Simulation summary

Vanadium on the Sn site in Ruddlesden-Popper dibarium stannate (1 in 5) was studied in DFT-PBEsol, where its net spin magnetisation per cell equals 1 μ_B and its largest single-site spin moment (m_max) equals 0.799 μ_B.
A (1 0 0) slab of InPS₂Se₂ (C2) (14.7 Å film) was studied in DFT-HSE06, where its valence band maximum below the vacuum level equals 6.55 eV.